Calculated properties

Q: What does r2SCAN ΔSCF give for magnesium incorporated on the gallium sublattice paired with germanium incorporated on the gallium sublattice in GaN (gallium mononitride) (charge 0, atom: Mg with 4 N at 2.02 to 2.07 Å, part of the defect) (remark: such values missed their lab check, which had only other elements; the frozen core may make Mg's shifts 10 to 20% too large)?
A: The core-level Mg 2p binding-energy shift (relative to Mg on Ga's site at charge -1) is 0.51 eV, the initial-state part of the Mg 2p shift (relative to Mg on Ga's site at charge -1) is 0.50 eV and the final-state (screening) part of the Mg 2p shift (relative to Mg on Ga's site at charge -1) is 0.01 eV.

Task: estimate the r2SCAN ΔSCF result for the hydrogen interstitial paired with magnesium incorporated on the titanium sublattice in rutile titanium(IV) oxide (charge -1, atom: Mg with 6 O at 2.02 to 2.07 Å, part of the defect) (remark: such values missed their lab check, which had only other elements; the frozen core may make Mg's shifts 10 to 20% too large).
Answer: core-level Mg 2p binding-energy shift (relative to Mg on Ti's site at charge -2) 0.04 eV, initial-state part of the Mg 2p shift (relative to Mg on Ti's site at charge -2) 0.01 eV and final-state (screening) part of the Mg 2p shift (relative to Mg on Ti's site at charge -2) 0.03 eV

Q: What does HSE06 ΔSCF on r2SCAN geometries give for a nitrogen monovacancy paired with magnesium incorporated on the boron sublattice in h-boron nitride (at the measured lattice, charge -2, atom: Mg with 3 N at 1.92 to 2.34 Å and 2 B at 2.29 to 2.30 Å, part of the defect) (remark: such values missed their lab check, which had only other elements; the frozen core may make Mg's shifts 10 to 20% too large)?
A: The core-level Mg 2p binding-energy shift (relative to Mg on B's site at charge -1) is -0.78 eV.

Q: What does HSE06 ΔSCF on r2SCAN geometries give for magnesium incorporated on the hafnium sublattice paired with lanthanum incorporated on the hafnium sublattice in HfZrO$_{4}$ (hafnium zirconate) (space group Pc, #7) (polar orthorhombic phase, Hf and Zr in alternate (001) planes, charge -1, atom: Mg with 7 O at 1.99 to 2.40 Å, part of the defect) (remark: such values missed their lab check, which had only other elements; the frozen core may make Mg's shifts 10 to 20% too large)?
A: The core-level Mg 2p binding-energy shift (relative to Mg on Hf's site at charge -2) is 0.15 eV.

Q: What does r2SCAN ΔSCF give for B on Ga's site next to Mg on Ga's site in zinc-blende GaAs (space group F-43m) (charge -1, atom: Mg with 4 As at 2.54 to 2.56 Å, part of the defect) (remark: such values missed their lab check, which had only other elements; one k-point can split like atoms by about 0.3 eV; the frozen core may make Mg's shifts 10 to 20% too large)?
A: The core-level Mg 2p binding-energy shift (relative to Mg on Ga's site at charge -1) is 0.07 eV, the initial-state part of the Mg 2p shift (relative to Mg on Ga's site at charge -1) is 0.07 eV and the final-state (screening) part of the Mg 2p shift (relative to Mg on Ga's site at charge -1) is 0.00 eV.